DFT results

Task: estimate the r2SCAN result for AlZr$_{2}$N MAX phase.
Answer: net spin moment 0.00 Bohr magnetons per atom

Task: estimate the r2SCAN+U result for Ni$_{2}$GeO$_{4}$ [Fd$\bar{3}$m, cubic].
Answer: rigidity modulus 91.4 GPa and Young's modulus 239 GPa